DFT results

MnFe2Co3 (space group P4/mmm) (biaxial ε∥ = +1.2%, (110) plane) was studied in MACE-MPA-0 (machine-learned potential), where its lowest optical phonon at the zone centre (negative if imaginary) equals 136.1 cm⁻¹.
Within GGA-PBEsol, Nb2CSi (space group Pmm2) is found to have a lowest optical phonon at the zone centre (negative if imaginary) of 121.7 cm⁻¹.
Within r²SCAN, GaB3N4 (space group Pm) is found to have a lowest optical phonon at the zone centre (negative if imaginary) of 205.2 cm⁻¹.
Within HSE, cadmium diarsenide (space group I4122) (biaxial ε∥ = -3%, (110) plane) is found to have a lowest optical phonon at the zone centre (negative if imaginary) of 50.41 cm⁻¹.
gamma-Ba4Ta2O9 (space group P63/m) was studied in GGA-PBEsol, where its lowest optical phonon at the zone centre (negative if imaginary) equals 37.50 cm⁻¹, its mean electronic relative permittivity equals 3.944, its long-wavelength refractive index (mean over directions) equals 1.986 and its birefringence (extraordinary less ordinary index) equals -0.124.
ordered Y2P0.5As0.5Bi (space group P2/m) (with the lattice vectors of Sc4PAsBi2) was studied in PET-OMat-S (machine-learned potential), where its lowest optical phonon at the zone centre (negative if imaginary) equals 70.53 cm⁻¹.
LaFeSi3 (space group I4mm) was studied in HSE12s, where its lowest optical phonon at the zone centre (negative if imaginary) equals 148.8 cm⁻¹.
ordered Ga0.6Al0.4P0.6Sb0.4 (space group Imm2) (biaxial ε∥ = -1%, (001) plane) was studied in r²SCAN, where its lowest optical phonon at the zone centre (negative if imaginary) equals 53.52 cm⁻¹.
Sc4Al3 (space group P6/mmm) was studied in GGA-PBEsol, where its lowest optical phonon at the zone centre (negative if imaginary) equals 136.1 cm⁻¹, its resistivity from phonons at 300 K (in the basal plane) equals 52.02 μΩ cm, its resistivity from phonons at 300 K (along c) equals 52.78 μΩ cm, its electron-phonon coupling constant λ equals 0.681 and its electrons' mean free path at 300 K equals 2.414 nm.
CoMoCu (space group P4/nmm) (with the lattice vectors of TiMoCu) was studied in PET-OMat-S (machine-learned potential), where its lowest optical phonon at the zone centre (negative if imaginary) equals 51.19 cm⁻¹.
ordered Mg0.4Cd0.2Zn0.4S (space group I-4m2) (biaxial ε∥ = +1.5%, (001) plane) was studied in r²SCAN, where its lowest optical phonon at the zone centre (negative if imaginary) equals 50.51 cm⁻¹, its mean electronic relative permittivity equals 4.703, its long-wavelength refractive index (mean over directions) equals 2.169 and its birefringence (extraordinary less ordinary index) equals -0.036.
Ti3Si (space group Pm-3n) was studied in r²SCAN, where its lowest optical phonon at the zone centre (negative if imaginary) equals 170.9 cm⁻¹.
InRhPdZn (space group F-43m) (on the lattice of CdRhPdZn) was studied in HSE, where its lowest optical phonon at the zone centre (negative if imaginary) equals 140.2 cm⁻¹.
Within r²SCAN, Ti3N2O3 (space group Cmcm) is found to have a lowest optical phonon at the zone centre (negative if imaginary) of 128.1 cm⁻¹, a mean lattice thermal conductivity at 300 K of 9.961 W/(m K) and a mean lattice thermal conductivity at 300 K with a single isotope of each element of 9.993 W/(m K).
Within GGA-PBEsol, CaZn2In (space group P4/mmm) is found to have a lowest optical phonon at the zone centre (negative if imaginary) of 49.84 cm⁻¹.
Within rVV10, TaNbS2Se2 (space group P3m1) is found to have a lowest optical phonon at the zone centre (negative if imaginary) of 17.47 cm⁻¹.
Within GGA-PBEsol, NaYIn2Cl6 (space group R3) (with the lattice vectors of NaScIn2Cl6) is found to have a lowest optical phonon at the zone centre (negative if imaginary) of 39.88 cm⁻¹, a mean electronic relative permittivity of 3.899, a long-wavelength refractive index (mean over directions) of 1.975 and a birefringence (extraordinary less ordinary index) of -0.037.
Within Stillinger-Weber (force field), ordered ZnS0.25Se0.5Te0.25 (space group I-42m) is found to have a lowest optical phonon at the zone centre (negative if imaginary) of 110.2 cm⁻¹.
Within r²SCAN, YbHgSn (space group P63mc) (biaxial ε∥ = +1%, (0001) plane) is found to have a lowest optical phonon at the zone centre (negative if imaginary) of 50.27 cm⁻¹.
Within r²SCAN, ordered In0.75Al0.25P0.5As0.5 (space group P3m1) (uniaxially strained by -4.5% along [1-100], zero transverse strain) is found to have a lowest optical phonon at the zone centre (negative if imaginary) of 35.24 cm⁻¹.
Within GGA-PBEsol, WPt2Cu (space group Pmmm) is found to have a lowest optical phonon at the zone centre (negative if imaginary) of 97.87 cm⁻¹.
ordered Sn0.5Ge0.25Si0.25 (space group C2) (uniaxially strained by +2.4% along [100], zero transverse strain) was studied in r²SCAN, where its lowest optical phonon at the zone centre (negative if imaginary) equals 60.40 cm⁻¹.
Within vdW-DF3-opt2, boron monosulfide (space group Fmm2) is found to have a lowest optical phonon at the zone centre (negative if imaginary) of 191.2 cm⁻¹.
Within GGA-PBEsol, Co3CuAl2 (space group P4mm) (-1.5% biaxial strain in the (001) plane) is found to have a lowest optical phonon at the zone centre (negative if imaginary) of 138.6 cm⁻¹.